## RuAl (Pm-3m), Mg substituting for Ru at the (112) antiphase boundary, fault vector 1/2[11-1], slid laterally off the ideal configuration
r²SCAN results
remark: not checked against measurements
segregation energy at the site closest to the fault plane (negative = bound): -0.342 eV

## antiparallel bilayer of GaSe in AbbA BaaB stacking, stacking notation starts at the bottom, capitals mark anions
r²SCAN+rVV10 results
van der Waals gap (distance between facing atomic planes): 3.331 Å
interlayer shear mode frequency in the rigid-layer approximation: 12.6 1/cm
rigid-layer LBM frequency: 24.9 1/cm

## InGaZnO4 (P2/m), indium-site vacancy (VIn), Ga and Zn ordered in rows, charge -1, spin 1, on the In site with 6 O at a mean 2.19 Å, about C2h symmetry, nucleus: Ga with 5 O at 1.86 to 2.21 Å, 3.97 Å from the atom with the most spin, mean of 4 alike
DD-PBE0 on HSE06 geometries results
remark: this charge is never the stable one
CQ(⁶⁹Ga): -9.83 MHz
∫(ρ↑ − ρ↓) dV over the atom's Voronoi cell: 0.000 electrons

## bixbyite In2O3, zinc-for-indium substitution (ZnIn), charge +1, spin 1, on the In site with 6 O at a mean 2.19 Å, about C2 symmetry, nucleus: In with 6 O at 2.11 to 2.25 Å, 4.36 Å from the atom with the most spin, mean of 2 alike
DD-PBE0 on HSE06 geometries results
remark: a lower, rearranged state exists
CQ(¹¹⁵In): -142 MHz
∫(ρ↑ − ρ↓) dV over the atom's Voronoi cell: 0.000 electrons